r²SCAN run on NiRu₄Si₅ (C2/m) finished: D(E) averaged from about 0.2 eV below to about 0.2 eV above EF = 0.507 states/eV per atom
HISS run on ordered Mg₀.₂₅Cd₀.₂₅Zn₀.₅S (I4̄2m), Hg_Zn defect, substitution level 1/8 finished: theoretical largest energy gap near the Fermi level = 3.414 eV, theoretical E_LUMO − E_HOMO = 3.414 eV